Computed values

When atomic Si on Ir(111) is calculated with r2SCAN+rVV10//rev-vdW-DF2 (remark: the same calculation in rev-vdW-DF2 missed its lab check), the formation energy (against SiH4(g) and H2(g)) is -1.70 eV.